Computed values

Q: What does ωB97M-V//ωB97X-D3(BJ) give for gaseous Nb(OH)3 (name: trihydroxoniobium) (remark: a ground state's spin is unsure)?
A: The singlet–triplet electronic energy gap (E_T − E_S) is 0.15 eV.

Q: What does ωB97M-V//ωB97X-D3(BJ) give for gaseous Hf(MeCp)Me (name: methyl(methylcyclopentadienyl)hafnium) (remark: spin-contaminated)?
A: The singlet–triplet electronic energy gap (E_T − E_S) is 0.27 eV.

Q: What does ωB97M-V//ωB97X-D3(BJ) give for gaseous TaOF (name: fluorooxotantalum) (remark: spin-contaminated)?
A: The singlet–triplet electronic energy gap (E_T − E_S) is 0.28 eV.

Q: What does B2GP-PLYP-D3(BJ)//ωB97X-D3(BJ) give for gaseous Ru(CO)2(PMe3) (name: dicarbonyl(trimethylphosphine)ruthenium)?
A: The singlet–triplet electronic energy gap (E_T − E_S) is 0.59 eV.

Task: estimate the B2GP-PLYP-D3(BJ)//ωB97X-D3(BJ) result for gaseous ZrCl2(OtBu)⁻ (singlet, anion of: (tert-butoxo)dichlorozirconium).
Answer: singlet–triplet electronic energy gap (E_T − E_S) 0.33 eV

Q: What does PBE0-D3(BJ)//ωB97X-D3(BJ) give for gaseous IrOCl (name: chlorooxoiridium)?
A: The singlet–triplet electronic energy gap (E_T − E_S) is 0.29 eV.

Q: What does r2SCAN-D4//ωB97X-D3(BJ) give for gaseous PtS2 (name: platinum disulfide)?
A: The singlet–triplet electronic energy gap (E_T − E_S) is 0.51 eV.

Q: What does ωB97M-V//ωB97X-D3(BJ) give for gaseous RhClBr2 (name: dibromochlororhodium) (remark: a ground state's spin is unsure)?
A: The singlet–triplet electronic energy gap (E_T − E_S) is 0.09 eV and the quintet-state electronic energy relative to the singlet state is 0.40 eV.

Q: What does r2SCAN-D4//ωB97X-D3(BJ) give for gaseous ZrCl(OH)2⁻ (singlet, anion of: chlorodihydroxozirconium)?
A: The singlet–triplet electronic energy gap (E_T − E_S) is 0.36 eV.

Task: estimate the r2SCAN-D4//ωB97X-D3(BJ) result for gaseous HfCpCl (name: chloro(cyclopentadienyl)hafnium) (remark: a ground state's spin is unsure).
Answer: singlet–triplet electronic energy gap (E_T − E_S) -0.03 eV

Task: estimate the ωB97M-V//ωB97X-D3(BJ) result for gaseous VI4⁺ (singlet, cation of: vanadium tetraiodide).
Answer: singlet–triplet electronic energy gap (E_T − E_S) 0.36 eV

Task: estimate the r2SCAN-D4//ωB97X-D3(BJ) result for gaseous MoCp(CO)(NO) (name: carbonyl(cyclopentadienyl)(nitrosyl)molybdenum).
Answer: singlet–triplet electronic energy gap (E_T − E_S) 0.22 eV

Task: estimate the ωB97M-V//ωB97X-D3(BJ) result for gaseous Zn(NHtBu)⁺ (singlet, cation of: (tert-butylamido)zinc) (remark: the ion is at best metastable).
Answer: singlet–triplet electronic energy gap (E_T − E_S) 0.23 eV

Q: What does r2SCAN-D4//ωB97X-D3(BJ) give for gaseous AsBr2⁻ (singlet, anion of: arsenic dibromide) (remark: a ground state's spin is unsure)?
A: The singlet–triplet electronic energy gap (E_T − E_S) is -0.12 eV.

Q: What does ωB97M-V//ωB97X-D3(BJ) give for gaseous PtF3⁻ (singlet, anion of: platinum trifluoride)?
A: The singlet–triplet electronic energy gap (E_T − E_S) is 0.39 eV.

Task: estimate the ωB97M-V//ωB97X-D3(BJ) result for gaseous Ru(allyl)(cod)⁺ (singlet, cation of: (allyl)(1,5-cyclooctadiene)ruthenium).
Answer: singlet–triplet electronic energy gap (E_T − E_S) 0.22 eV

Q: What does r2SCAN-D4//ωB97X-D3(BJ) give for gaseous Pt(MeCp)Me (name: methyl(methylcyclopentadienyl)platinum) (remark: a ground state's spin is unsure)?
A: The singlet–triplet electronic energy gap (E_T − E_S) is 0.14 eV.

Task: estimate the B2GP-PLYP-D3(BJ)//ωB97X-D3(BJ) result for gaseous ZrCl2(NMe2)⁻ (singlet, anion of: dichloro(dimethylamido)zirconium).
Answer: singlet–triplet electronic energy gap (E_T − E_S) 0.33 eV

Task: estimate the r2SCAN-D4//ωB97X-D3(BJ) result for gaseous MoCl4Br⁺ (singlet, cation of: bromotetrachloromolybdenum).
Answer: singlet–triplet electronic energy gap (E_T − E_S) 0.80 eV

Q: What does PBE0-D3(BJ)//ωB97X-D3(BJ) give for gaseous HfI⁺ (singlet, cation of: hafnium monoiodide)?
A: The singlet–triplet electronic energy gap (E_T − E_S) is 0.11 eV.

Task: estimate the B2GP-PLYP-D3(BJ)//ωB97X-D3(BJ) result for gaseous ScF (name: scandium monofluoride).
Answer: singlet–triplet electronic energy gap (E_T − E_S) 0.18 eV

Q: What does B2GP-PLYP-D3(BJ)//ωB97X-D3(BJ) give for gaseous IrF2(NH2) (name: amidodifluoroiridium)?
A: The singlet–triplet electronic energy gap (E_T − E_S) is 0.26 eV.

Task: estimate the B2GP-PLYP-D3(BJ)//ωB97X-D3(BJ) result for gaseous HfCpF (name: (cyclopentadienyl)fluorohafnium).
Answer: singlet–triplet electronic energy gap (E_T − E_S) 0.13 eV

Task: estimate the ωB97M-V//ωB97X-D3(BJ) result for gaseous TaS2⁻ (singlet, anion of: tantalum disulfide) (remark: spin-contaminated).
Answer: singlet–triplet electronic energy gap (E_T − E_S) 0.26 eV

Task: estimate the B2GP-PLYP-D3(BJ)//ωB97X-D3(BJ) result for gaseous ScCl (name: scandium monochloride) (remark: a ground state's spin is unsure).
Answer: singlet–triplet electronic energy gap (E_T − E_S) 0.03 eV

Task: estimate the ωB97M-V//ωB97X-D3(BJ) result for gaseous IrMe2⁻ (singlet, anion of: dimethyliridium) (remark: a ground state's spin is unsure).
Answer: singlet–triplet electronic energy gap (E_T − E_S) 0.06 eV

Task: estimate the B2GP-PLYP-D3(BJ)//ωB97X-D3(BJ) result for gaseous La(OMe) (name: methoxolanthanum).
Answer: singlet–triplet electronic energy gap (E_T − E_S) 0.36 eV

Q: What does B2GP-PLYP-D3(BJ)//ωB97X-D3(BJ) give for gaseous W(NtBu)2 (name: bis(tert-butylimido)tungsten)?
A: The singlet–triplet electronic energy gap (E_T − E_S) is 0.41 eV.

Task: estimate the PBE0-D3(BJ)//ωB97X-D3(BJ) result for gaseous TaCl3(NMe2)⁻ (singlet, anion of: trichloro(dimethylamido)tantalum) (remark: a ground state's spin is unsure).
Answer: singlet–triplet electronic energy gap (E_T − E_S) 0.02 eV

Task: estimate the PBE0-D3(BJ)//ωB97X-D3(BJ) result for gaseous HfF(NH3)⁺ (singlet, cation of: amminefluorohafnium).
Answer: singlet–triplet electronic energy gap (E_T − E_S) 0.15 eV

Task: estimate the r2SCAN-D4//ωB97X-D3(BJ) result for gaseous Zr(NH2)(NMe2)2⁻ (singlet, anion of: amidobis(dimethylamido)zirconium).
Answer: singlet–triplet electronic energy gap (E_T − E_S) 0.37 eV

Q: What does r2SCAN-D4//ωB97X-D3(BJ) give for gaseous AlMe2(AsH3)⁻ (singlet, anion of: (arsine)dimethylaluminium)?
A: The singlet–triplet electronic energy gap (E_T − E_S) is 0.21 eV.